Relaxed structures from a DFT study of interstitial Li at the perfect basal screw dislocation in AlN (P63mc)

They can include metastable forms and reference structures, such as a clean host or a free molecule. Learned potentials proposed many of the starting structures, and made any amorphous part.

The defect in the dipole's cell (Al288LiN288, net moment 1 μB), relaxed in r2SCAN:
577
Lattice="16.2484 -14.9327 1.5532 16.1962 14.9327 -1.5536 0 0 12.4276" pbc="T T T"
N 22.73 7.173 -0.656
Al 10.129 7.758 -0.599
Al 20.935 7.768 -0.479
N 20.941 9.666 -0.456
N 20.933 4.704 -0.375
Al 11.942 5.282 -0.384
N 11.929 7.179 -0.436
N 17.331 7.179 -0.366
Al 15.537 7.761 -0.356
N 15.542 9.655 -0.354
Al 11.932 10.223 -0.44
Al 17.336 10.248 -0.353
N 15.539 4.69 -0.28
Al 17.331 5.284 -0.292
N 17.335 12.144 -0.282
Al 15.547 12.728 -0.252
N 11.928 2.194 -0.162
Al 20.907 2.805 -0.225
N 17.316 2.2 -0.12
Al 15.528 2.793 -0.131
N 15.556 -0.294 0.12
Al 17.341 0.302 0.094
N 20.948 -0.305 0.173
Al 11.958 0.292 0.16
Al 22.713 0.322 0.238
N 3.775 2.199 0.184
Al 29.062 2.781 0.181
N 17.349 -2.783 0.289
Al 15.557 -2.191 0.266
N 25.4 2.189 0.332
N 11.964 -2.793 0.359
Al 20.954 -2.202 0.378
N 10.2 -0.305 0.353
Al 10.177 -2.19 0.504
Al 7.442 2.788 0.518
N 10.165 -5.265 0.625
Al 22.755 -4.678 0.621
N 22.747 -2.778 0.587
N 7.438 4.685 0.581
Al 25.442 5.289 0.615
N 26.383 -5.276 0.928
Al 6.537 -4.67 0.932
N 9.213 7.17 0.939
Al 23.642 7.77 0.874
N 6.525 -2.772 0.962
Al 26.402 -2.204 1.047
Al 23.656 2.791 1.044
N 23.663 4.69 0.972
Al 9.223 5.27 0.954
N 20.025 7.185 1.091
Al 12.839 7.757 1.126
N 12.844 9.648 1.116
Al 20.031 10.251 1.115
N 28.185 -2.82 1.215
Al 4.736 -2.2 1.175
N 26.436 -0.315 1.179
N 9.178 2.19 1.238
N 12.847 4.69 1.196
Al 20.023 5.291 1.178
N 14.634 7.174 1.197
Al 18.231 7.768 1.179
N 18.236 9.663 1.191
Al 14.637 10.24 1.197
Al 6.484 0.325 1.305
N 18.231 4.696 1.268
Al 14.639 5.278 1.259
N 14.638 12.138 1.279
Al 18.235 12.736 1.279
N 4.722 -0.302 1.376
Al 28.187 0.28 1.428
N 14.625 2.198 1.439
N 19.996 2.199 1.368
Al 12.838 2.794 1.378
Al 18.216 2.797 1.409
N 31.8 -0.305 1.454
Al 1.135 0.298 1.469
N 14.653 -12.748 1.67
Al 18.245 -12.136 1.701
N 12.873 -0.298 1.729
N 18.249 -0.295 1.671
Al 14.651 0.298 1.655
Al 20.032 0.308 1.679
N 28.153 2.183 1.72
N 18.255 -10.239 1.842
N 14.659 -2.785 1.836
Al 18.252 -2.194 1.833
Al 4.683 2.806 1.78
N 12.873 -10.257 1.912
Al 14.665 -9.653 1.855
Al 20.047 -9.642 1.928
N 14.656 -7.758 1.917
Al 18.253 -7.163 1.932
N 18.255 -5.269 1.92
Al 14.659 -4.678 1.917
N 20.043 -2.787 1.931
Al 12.867 -2.193 1.884
N 23.728 -0.298 1.941
Al 9.223 0.276 1.899
N 6.436 2.178 1.939
Al 26.373 2.8 1.894
N 20.046 -7.75 2.016
Al 12.865 -7.159 1.991
N 12.867 -5.27 2.001
Al 20.051 -4.683 1.992
N 9.24 -2.775 2.103
N 26.381 4.686 2.111
Al 6.503 5.268 2.124
N 9.242 -7.75 2.173
Al 23.666 -7.174 2.234
N 23.674 -5.271 2.199
Al 9.249 -4.674 2.195
Al 23.675 -2.193 2.154
N 7.456 -5.262 2.461
Al 25.467 -4.687 2.466
Al 7.457 -2.186 2.503
Al 22.725 5.275 2.536
N 22.728 7.175 2.452
Al 10.131 7.758 2.508
N 25.459 -2.785 2.551
N 10.156 4.685 2.554
Al 20.934 7.768 2.628
N 3.827 -2.785 2.728
N 7.503 -0.292 2.712
Al 25.443 0.271 2.741
N 22.656 2.177 2.721
N 20.929 4.706 2.733
Al 11.942 5.281 2.723
N 11.928 7.177 2.672
N 17.329 7.18 2.741
Al 15.535 7.763 2.749
N 15.538 9.659 2.749
N 20.941 9.666 2.651
Al 11.933 10.232 2.659
Al 29.094 -2.211 2.79
Al 10.152 2.798 2.779
N 15.538 4.69 2.828
Al 17.329 5.284 2.814
Al 17.333 10.25 2.752
N 17.329 12.147 2.822
Al 15.538 12.732 2.848
N 11.928 2.194 2.946
Al 20.902 2.807 2.881
N 2.034 -0.298 2.995
N 29.105 -0.312 2.951
Al 3.814 0.309 2.979
Al 30.883 0.289 3.018
N 17.314 2.199 2.985
Al 15.527 2.792 2.975
N 17.343 -12.737 3.23
Al 15.556 -12.144 3.246
N 15.556 -0.294 3.225
Al 17.341 0.301 3.198
N 20.941 -0.305 3.282
Al 11.958 0.293 3.267
Al 22.702 0.325 3.345
N 3.773 2.2 3.291
Al 29.064 2.791 3.293
N 15.562 -10.248 3.392
Al 17.355 -9.649 3.403
N 17.349 -2.784 3.393
Al 15.558 -2.191 3.372
N 25.4 2.182 3.416
N 20.954 -10.229 3.482
Al 11.97 -9.649 3.498
N 11.958 -7.754 3.548
N 17.351 -7.755 3.476
Al 15.558 -7.165 3.471
N 15.559 -5.271 3.471
Al 17.353 -4.679 3.464
N 11.964 -2.794 3.466
Al 20.951 -2.202 3.485
N 10.201 -0.305 3.46
Al 20.956 -7.169 3.586
N 20.96 -5.272 3.563
Al 11.961 -4.684 3.562
Al 10.178 -2.189 3.611
Al 7.443 2.789 3.625
Al 10.16 -7.162 3.709
N 10.166 -5.266 3.732
Al 22.753 -4.68 3.726
N 22.742 -2.781 3.694
N 7.438 4.687 3.689
Al 25.445 5.28 3.709
N 22.749 -7.765 3.762
N 26.385 -5.277 4.035
Al 6.538 -4.67 4.039
N 9.214 7.172 4.047
Al 23.643 7.769 3.979
N 6.526 -2.772 4.069
Al 26.395 -2.205 4.148
Al 23.661 2.789 4.142
N 23.661 4.688 4.077
Al 9.224 5.271 4.061
N 20.023 7.186 4.198
Al 12.838 7.761 4.232
N 12.841 9.655 4.221
Al 20.029 10.252 4.221
N 28.183 -2.808 4.309
Al 4.737 -2.199 4.282
N 26.422 -0.317 4.288
N 9.179 2.19 4.345
N 12.848 4.69 4.304
Al 20.019 5.293 4.285
N 14.633 7.177 4.303
Al 18.229 7.769 4.286
N 18.234 9.664 4.297
Al 14.637 10.242 4.303
Al 6.485 0.326 4.412
N 18.228 4.697 4.375
Al 14.639 5.28 4.366
N 14.636 12.139 4.384
Al 18.232 12.736 4.383
N 4.723 -0.302 4.484
Al 28.177 0.283 4.502
N 14.626 2.198 4.546
N 19.988 2.199 4.473
Al 12.838 2.795 4.485
Al 18.21 2.798 4.515
N 31.786 -0.302 4.551
Al 1.126 0.298 4.572
N 14.653 -12.744 4.781
Al 18.241 -12.137 4.809
N 12.874 -0.298 4.836
N 18.243 -0.297 4.777
Al 14.651 0.298 4.761
Al 20.023 0.308 4.784
N 28.146 2.184 4.835
N 18.253 -10.239 4.95
N 14.659 -2.786 4.942
Al 18.249 -2.195 4.939
Al 4.683 2.806 4.886
N 12.873 -10.249 5.025
Al 14.665 -9.653 4.962
Al 20.046 -9.643 5.035
N 14.658 -7.758 5.024
Al 18.251 -7.164 5.038
N 18.253 -5.27 5.027
Al 14.659 -4.681 5.024
N 20.039 -2.79 5.036
Al 12.867 -2.193 4.99
N 23.718 -0.302 5.049
Al 9.224 0.277 5.006
N 6.437 2.178 5.045
Al 26.367 2.803 4.967
N 20.045 -7.751 5.123
Al 12.864 -7.165 5.096
N 12.867 -5.274 5.107
Al 20.048 -4.685 5.098
N 9.24 -2.774 5.209
N 26.378 4.689 5.214
Al 6.504 5.27 5.231
N 9.243 -7.754 5.276
Al 23.666 -7.176 5.339
N 23.673 -5.274 5.304
Al 9.25 -4.673 5.3
Al 23.669 -2.198 5.259
N 7.457 -5.262 5.568
Al 25.465 -4.689 5.57
Al 7.458 -2.186 5.61
Al 22.72 5.276 5.637
N 22.726 7.176 5.557
Al 10.13 7.762 5.616
N 25.454 -2.789 5.656
N 10.156 4.687 5.662
Al 20.932 7.77 5.734
N 3.825 -2.784 5.834
N 7.504 -0.292 5.819
Al 25.432 0.275 5.829
N 22.639 2.17 5.819
N 20.925 4.706 5.838
Al 11.942 5.283 5.83
N 11.928 7.181 5.779
N 17.329 7.18 5.848
N 20.94 9.667 5.757
Al 11.934 10.236 5.765
Al 29.092 -2.216 5.883
Al 10.152 2.799 5.886
N 15.538 4.691 5.935
Al 17.329 5.285 5.922
Al 15.535 7.765 5.855
N 15.538 9.66 5.855
Al 17.333 10.251 5.859
N 17.329 12.147 5.928
N 29.101 -0.316 6.035
Al 20.89 2.808 5.984
Al 15.539 12.732 5.952
N 2.029 -0.298 6.098
Al 3.812 0.309 6.084
Al 30.881 0.289 6.117
N 11.928 2.194 6.053
N 17.314 2.199 6.094
Al 15.527 2.793 6.083
N 17.339 -12.737 6.338
N 15.555 -0.294 6.333
Al 17.339 0.301 6.306
Al 15.551 -12.144 6.354
N 20.927 -0.309 6.387
Al 11.959 0.293 6.374
Al 22.683 0.32 6.442
N 3.774 2.2 6.397
Al 29.047 2.782 6.409
N 15.56 -10.248 6.502
Al 17.353 -9.649 6.511
N 17.349 -2.784 6.501
Al 15.557 -2.191 6.479
N 25.375 2.192 6.491
N 20.954 -10.228 6.589
Al 11.968 -9.649 6.606
N 17.35 -7.755 6.584
Al 15.557 -7.165 6.578
N 15.558 -5.271 6.578
Al 17.352 -4.679 6.571
N 11.965 -2.793 6.572
Al 20.944 -2.206 6.59
N 10.201 -0.305 6.567
N 11.957 -7.754 6.658
Al 20.954 -7.171 6.693
N 20.957 -5.274 6.67
Al 11.962 -4.683 6.667
Al 10.178 -2.19 6.718
Al 7.443 2.79 6.732
Al 10.16 -7.158 6.811
N 10.166 -5.264 6.837
Al 22.75 -4.687 6.83
N 22.733 -2.791 6.795
N 7.439 4.687 6.796
Al 25.433 5.306 6.799
N 22.75 -7.762 6.87
N 26.384 -5.268 7.145
Al 6.536 -4.669 7.145
Al 23.638 7.774 7.085
N 6.525 -2.771 7.175
Al 26.389 -2.212 7.246
Al 23.634 2.793 7.231
N 23.657 4.69 7.179
Al 9.224 5.273 7.168
N 9.213 7.175 7.154
N 20.024 7.186 7.306
Al 12.838 7.764 7.339
N 12.842 9.661 7.328
Al 20.03 10.252 7.328
N 28.183 -2.798 7.414
Al 4.735 -2.199 7.387
N 26.404 -0.318 7.393
N 12.848 4.691 7.41
Al 20.021 5.293 7.393
N 14.632 7.178 7.409
Al 18.23 7.769 7.393
N 18.234 9.665 7.403
Al 14.64 10.242 7.41
Al 6.484 0.326 7.518
N 9.179 2.19 7.452
N 18.23 4.696 7.482
Al 14.639 5.281 7.473
N 14.64 12.14 7.491
Al 18.233 12.736 7.489
N 4.721 -0.302 7.589
Al 28.182 0.242 7.577
N 19.993 2.199 7.585
Al 12.838 2.795 7.592
Al 18.213 2.798 7.624
N 31.782 -0.301 7.653
Al 1.126 0.297 7.676
N 14.626 2.198 7.654
N 14.641 -12.744 7.894
Al 18.244 -12.136 7.913
N 12.873 -0.298 7.943
N 18.241 -0.296 7.886
Al 14.651 0.298 7.869
Al 20.02 0.308 7.894
N 14.659 -2.785 8.049
Al 18.248 -2.194 8.047
N 28.101 2.172 7.973
Al 4.684 2.806 7.993
Al 26.307 2.872 8.006
N 12.866 -10.257 8.14
N 18.254 -10.239 8.056
Al 14.661 -9.654 8.069
Al 20.046 -9.643 8.142
N 14.655 -7.759 8.131
Al 18.251 -7.163 8.145
N 18.253 -5.269 8.134
Al 14.659 -4.679 8.13
N 20.039 -2.789 8.147
Al 12.867 -2.193 8.097
N 23.666 -0.327 8.147
Al 9.223 0.276 8.113
N 20.045 -7.75 8.23
Al 12.864 -7.159 8.201
N 12.867 -5.27 8.214
Al 20.048 -4.685 8.206
N 6.436 2.178 8.152
N 9.239 -2.775 8.316
N 26.37 4.722 8.306
Al 6.504 5.27 8.338
N 9.238 -7.739 8.379
Al 23.666 -7.171 8.448
N 23.673 -5.265 8.414
Al 9.249 -4.674 8.407
Al 23.646 -2.222 8.363
N 7.454 -5.259 8.674
Al 25.466 -4.681 8.682
Al 7.457 -2.186 8.717
Al 22.727 5.276 8.748
N 22.729 7.176 8.665
Al 10.131 7.763 8.722
N 25.452 -2.768 8.769
N 10.156 4.686 8.768
Al 20.934 7.769 8.842
N 3.825 -2.784 8.941
N 7.503 -0.292 8.926
Al 25.334 0.163 8.912
N 22.663 2.175 8.934
N 20.932 4.705 8.946
Al 11.942 5.284 8.937
N 11.929 7.182 8.885
N 20.94 9.667 8.865
Al 11.937 10.238 8.875
Al 29.099 -2.217 8.992
Al 10.152 2.799 8.993
N 15.539 4.691 9.042
Al 17.331 5.284 9.029
N 17.33 7.179 8.955
Al 15.536 7.762 8.962
N 15.541 9.657 8.96
Al 17.335 10.25 8.966
N 17.332 12.147 9.036
Al 20.903 2.808 9.095
Al 15.542 12.729 9.062
N 2.028 -0.297 9.204
N 29.097 -0.307 9.155
Al 3.811 0.309 9.19
Al 30.888 0.292 9.222
N 11.928 2.194 9.16
N 17.315 2.2 9.202
Al 15.528 2.793 9.19
N 17.344 -12.737 9.442
N 15.556 -0.294 9.44
Al 17.34 0.302 9.415
Al 15.562 -12.14 9.452
N 20.927 -0.306 9.499
Al 11.958 0.293 9.481
N 3.774 2.199 9.504
Al 29.106 2.822 9.512
N 15.562 -10.245 9.607
Al 17.356 -9.647 9.616
N 17.349 -2.783 9.609
Al 15.557 -2.191 9.586
Al 22.676 0.328 9.565
Li 27.14 1.415 9.558
N 25.432 2.199 9.619
N 20.955 -10.228 9.696
Al 11.967 -9.633 9.711
N 17.35 -7.753 9.691
Al 15.558 -7.162 9.683
N 15.559 -5.269 9.685
Al 17.353 -4.678 9.679
N 11.964 -2.793 9.679
Al 20.943 -2.204 9.702
N 10.2 -0.305 9.673
N 11.957 -7.745 9.764
Al 20.955 -7.169 9.801
N 20.958 -5.272 9.778
Al 11.961 -4.683 9.774
Al 10.177 -2.19 9.824
Al 7.443 2.789 9.838
Al 10.158 -7.159 9.921
N 10.165 -5.264 9.945
Al 22.75 -4.682 9.945
N 22.735 -2.784 9.915
N 7.439 4.686 9.902
Al 25.443 5.289 9.921
N 22.75 -7.761 9.976
N 26.388 -5.266 10.249
Al 23.643 7.77 10.194
Al 6.537 -4.669 10.253
N 6.525 -2.771 10.282
N 23.667 4.687 10.289
Al 9.224 5.272 10.274
N 9.214 7.173 10.259
Al 26.405 -2.197 10.363
Al 23.67 2.787 10.353
N 20.026 7.185 10.412
Al 12.839 7.762 10.446
N 12.845 9.659 10.435
Al 20.031 10.252 10.436
N 28.197 -2.789 10.531
Al 4.735 -2.199 10.495
N 26.466 -0.282 10.479
N 12.848 4.691 10.517
Al 20.024 5.292 10.5
N 14.634 7.178 10.517
Al 18.231 7.768 10.5
N 18.235 9.663 10.511
Al 14.647 10.231 10.519
Al 6.483 0.325 10.625
N 9.178 2.19 10.558
N 18.232 4.696 10.589
Al 14.639 5.28 10.58
N 14.657 12.125 10.603
Al 18.234 12.735 10.599
N 4.721 -0.302 10.696
N 19.997 2.2 10.691
Al 12.838 2.795 10.699
Al 18.216 2.798 10.731
N 31.783 -0.302 10.762
Al 28.286 0.135 10.822
Al 1.129 0.296 10.784
N 14.626 2.198 10.761
N 14.664 -12.74 10.992
Al 18.244 -12.136 11.02
N 18.244 -0.295 10.994
Al 14.651 0.298 10.976
Al 20.023 0.31 11.006
N 28.139 2.137 11.026
N 12.873 -0.298 11.05
Al 4.683 2.806 11.1
N 12.873 -10.237 11.242
N 18.254 -10.239 11.163
Al 14.672 -9.642 11.176
Al 20.047 -9.642 11.249
N 14.658 -7.752 11.238
N 18.253 -5.269 11.241
Al 14.66 -4.678 11.238
N 14.659 -2.785 11.156
Al 12.867 -2.193 11.205
Al 18.249 -2.194 11.155
Al 9.223 0.276 11.22
N 20.045 -7.75 11.337
Al 12.865 -7.155 11.309
Al 18.252 -7.163 11.252
N 12.867 -5.268 11.321
Al 20.049 -4.683 11.314
N 20.039 -2.787 11.256
N 23.746 -0.297 11.251
N 6.436 2.178 11.258
Al 26.349 2.853 11.272
N 9.239 -2.775 11.423
N 26.384 4.712 11.436
Al 6.504 5.269 11.445
N 9.243 -7.75 11.492
N 23.678 -5.268 11.52
Al 9.249 -4.673 11.515
Al 23.678 -2.195 11.474
Al 23.668 -7.172 11.555
N 7.456 -5.261 11.781
Al 25.47 -4.681 11.787
Al 7.457 -2.186 11.824
N 25.468 -2.774 11.868
N 10.156 4.686 11.874
Al 22.729 5.273 11.856
N 3.826 -2.785 12.048
N 7.503 -0.292 12.033
N 22.664 2.174 12.042
Al 29.117 -2.257 12.137
Al 25.458 0.282 12.067
Al 10.152 2.798 12.099
N 29.153 -0.359 12.333
N 2.03 -0.298 12.312
Al 3.812 0.308 12.298
Al 30.914 0.285 12.352
N 17.346 -12.739 12.551
Al 15.566 -12.142 12.567
N 15.564 -10.247 12.713
Al 17.357 -9.647 12.724
N 20.954 -10.229 12.802
Al 11.975 -9.629 12.824
N 17.351 -7.754 12.798
Al 15.559 -7.162 12.793
N 15.559 -5.269 12.793
Al 17.353 -4.678 12.786
N 11.959 -7.743 12.871
Al 20.957 -7.168 12.907
N 20.962 -5.27 12.884
Al 11.961 -4.683 12.882
Al 10.158 -7.16 13.031
N 22.751 -7.763 13.082
